[HSE12] Zn2TeSe (Cm): directional harmonic mean hole mass ⟨1/m_h*⟩⁻¹ = 0.394 mₑ, isotropic shear modulus μ (Hill approximation) = 10.16 GPa, E_Hill = 27.96 GPa, highest zone-center phonon frequency of the computed cell = 234.1 cm^-1, ν (Hill average) = 0.376, longitudinal acoustic velocity (polycrystalline average) = 3.347 km/s
[LMBJ] CsSrAs (P4/nmm): directional harmonic mean hole mass ⟨1/m_h*⟩⁻¹ = 1.265 mₑ
[PBEsol] RbBaHgSb (F-43m): directional harmonic mean hole mass ⟨1/m_h*⟩⁻¹ = 0.378 mₑ, isotropic shear modulus μ (Hill approximation) = 15.21 GPa, E_Hill = 37.87 GPa, elastic stiffness constant C11 = 39.69 GPa, elastic stiffness constant C12 = 17.20 GPa
[WC] calcium metatantalate (P4/mmm) (remark: doubtful): directional harmonic mean hole mass ⟨1/m_h*⟩⁻¹ = 1.470 mₑ
[r2SCAN] Al₃Hf₂Ir₃Mg₃Zr (Imm2) (remark: doubtful): directional harmonic mean hole mass ⟨1/m_h*⟩⁻¹ = 0.613 mₑ
[r²SCAN-L] PbCd2SSe2 (P3m1): directional harmonic mean hole mass ⟨1/m_h*⟩⁻¹ = 0.489 mₑ
[rMS-RPBEl] LiRuSiTa (F4̄3m): directional harmonic mean hole mass ⟨1/m_h*⟩⁻¹ = 0.607 mₑ
[r²SCAN+D3(BJ)-ATM] KNb₂O₆Rb (R3m) (remark: doubtful): directional harmonic mean hole mass ⟨1/m_h*⟩⁻¹ = 1.693 mₑ
[r2SCAN] Cd2AgGaTe4 (I-42m): directional harmonic mean hole mass ⟨1/m_h*⟩⁻¹ = 0.215 mₑ, isotropic shear modulus μ (Hill approximation) = 15.62 GPa, E_Hill = 41.81 GPa, elastic stiffness constant C11 = 56.35 GPa, elastic stiffness constant C12 = 36.01 GPa
[PBEsol] GeLi₂PbS₃Se (Cm) (remark: doubtful): directional harmonic mean hole mass ⟨1/m_h*⟩⁻¹ = 0.703 mₑ
[PBEsol] Cd₃PbSe₄ (I4̄2m): directional harmonic mean hole mass ⟨1/m_h*⟩⁻¹ = 0.822 mₑ, isotropic shear modulus μ (Hill approximation) = 5.93 GPa, E_Hill = 17.06 GPa, elastic stiffness constant C11 = 55.08 GPa, elastic stiffness constant C12 = 42.56 GPa, elastic stiffness constant C13 = 42.21 GPa
[PBEsol] CaMgSi2P4 (I-4): directional harmonic mean hole mass ⟨1/m_h*⟩⁻¹ = 0.498 mₑ, highest zone-center phonon frequency of the computed cell = 512.4 cm^-1
[LDA] As₄GeMg₂Sn (I4̄): directional harmonic mean hole mass ⟨1/m_h*⟩⁻¹ = 0.125 mₑ
[SG4] Nb₂O₉Pb₃Sr (P3̄m1) (remark: doubtful): directional harmonic mean hole mass ⟨1/m_h*⟩⁻¹ = 0.621 mₑ
[PBEsol] MgZn2Se3 (P3m1): directional harmonic mean hole mass ⟨1/m_h*⟩⁻¹ = 0.281 mₑ, isotropic shear modulus μ (Hill approximation) = 22.15 GPa, E_Hill = 58.96 GPa, elastic stiffness constant C11 = 94.39 GPa, elastic stiffness constant C12 = 42.11 GPa
[BEEF-vdW] Ga₂GeMgN₄ (I4̄2m): directional harmonic mean hole mass ⟨1/m_h*⟩⁻¹ = 0.499 mₑ, isotropic shear modulus μ (Hill approximation) = 93.02 GPa, E_Hill = 232.8 GPa, elastic stiffness constant C11 = 235.8 GPa, elastic stiffness constant C12 = 112.3 GPa
[r2SCAN] BaCaFP (P4/nmm): directional harmonic mean hole mass ⟨1/m_h*⟩⁻¹ = 1.661 mₑ
[PBEsol] Cd3Be4S6Se (R3m): directional harmonic mean hole mass ⟨1/m_h*⟩⁻¹ = 0.624 mₑ, isotropic shear modulus μ (Hill approximation) = 31.81 GPa, E_Hill = 83.18 GPa, elastic stiffness constant C11 = 107.7 GPa, elastic stiffness constant C12 = 44.22 GPa
[r²SCAN+D3(BJ)] Al₂Au₂SSe₃ (Pm): directional harmonic mean hole mass ⟨1/m_h*⟩⁻¹ = 0.332 mₑ, highest zone-center phonon frequency of the computed cell = 470.8 cm^-1, mixing energy relative to AuAlS₂ and AuAlSe₂ in the Pccm structure = 1.134 meV atom⁻¹
[PBEsol] Hg₂Mg₃Se₅ (R3m): directional harmonic mean hole mass ⟨1/m_h*⟩⁻¹ = 0.147 mₑ
[GLLB-SC] Mg2SnSiP4 (I-4): directional harmonic mean hole mass ⟨1/m_h*⟩⁻¹ = 0.587 mₑ
[PBEsol] BiCsF₄Fr₂H₂ (I4/mmm): directional harmonic mean hole mass ⟨1/m_h*⟩⁻¹ = 0.590 mₑ
[r2SCAN] Al₇GaP₈ (P3m1): directional harmonic mean hole mass ⟨1/m_h*⟩⁻¹ = 0.432 mₑ
[EV93] Ca₂N₂Sr (P3̄m1): directional harmonic mean hole mass ⟨1/m_h*⟩⁻¹ = 1.546 mₑ
[r2SCAN] Sc2Al3AgSe8 (Imm2): directional harmonic mean hole mass ⟨1/m_h*⟩⁻¹ = 0.444 mₑ, highest zone-center phonon frequency of the computed cell = 353.2 cm^-1, mixing energy relative to Sc₅AgSe₈ and Al₅AgSe₈ in the F4̄3m structure = 12.08 meV atom⁻¹
[WC] N₂SrTi (I4̄2d): directional harmonic mean hole mass ⟨1/m_h*⟩⁻¹ = 1.236 mₑ
[r²SCAN+D3(BJ)-ATM] lithium thioindate (Pmn2₁) (remark: doubtful): directional harmonic mean hole mass ⟨1/m_h*⟩⁻¹ = 1.197 mₑ
[r²SCAN-L] AlBiCaO₄ (C2/m) (remark: doubtful): directional harmonic mean hole mass ⟨1/m_h*⟩⁻¹ = 3.983 mₑ
[LDA] InN₂Sc (P4/nmm): directional harmonic mean hole mass ⟨1/m_h*⟩⁻¹ = 0.486 mₑ
[PBEsol] CaLi₂Sb₂Sr (P3̄m1) (remark: doubtful: the gap is so narrow that the bands may be inverted): directional harmonic mean hole mass ⟨1/m_h*⟩⁻¹ = 0.165 mₑ
[PBEsol] BrF₂Rb (R3̄m): directional harmonic mean hole mass ⟨1/m_h*⟩⁻¹ = 2.714 mₑ, elastic stiffness constant C11 = 20.73 GPa, elastic stiffness constant C12 = 11.43 GPa, elastic stiffness constant C13 = 12.93 GPa, elastic stiffness constant C33 = 22.93 GPa
[PBEsol+D3(BJ)] Li₃Na₅O₄ (P4̄3m) (remark: doubtful): directional harmonic mean hole mass ⟨1/m_h*⟩⁻¹ = 1.512 mₑ